Calculated properties

Al₂SeS (P3m1) (P3m1 order with 33% unlike pairs) was studied in r2SCAN+D3(BJ), where its configurational energy relative to the ordered P6̄m2 structure containing 33% unlike pairs equals 0.165 meV atom⁻¹.

TaNbC₂ (P6̄m2) (P-6m2 order with 100% unlike pairs) was studied in GGA-PBE, where its configurational energy relative to the ordered P6̄m2 structure containing 33% unlike pairs equals -0.428 meV atom⁻¹.

Within r²SCAN, Ga₂SeS (P3m1) (P3m1 order with 0% unlike pairs) (remark: doubtful: it includes the strain energy of another functional's geometry) is found to have a configurational energy relative to the ordered P6̄m2 structure containing 33% unlike pairs of 0.140 meV atom⁻¹.

Within PET-OMat-S+D3(BJ) (machine-learned potential), In₂SeS (P3m1) (P3m1 order with 17% unlike pairs) is found to have a configurational energy relative to the ordered P6̄m2 structure containing 33% unlike pairs of -0.142 meV atom⁻¹.

Within GGA-PBE, TaAsCl (P6̄m2) (P-6m2 order with 0% unlike pairs) (remark: doubtful: it includes the strain energy of another functional's geometry) is found to have a configurational energy relative to the ordered P6̄m2 structure containing 33% unlike pairs of -51.19 meV atom⁻¹.